Task: estimate the WC result for a Hg-for-In substitution (Hg_In) in thortveitite-type In₂Si₂O₇ (1/6 substitution) (remark: doubtful: it includes the strain energy of another functional's geometry).
Answer: substitutional energy 4.38 eV

Task: estimate the AM05 result for Au₄NiY₅ (P4/mmm, no. 123) (remark: doubtful: it includes the strain energy of another functional's geometry).
Answer: E_f -0.71 eV/atom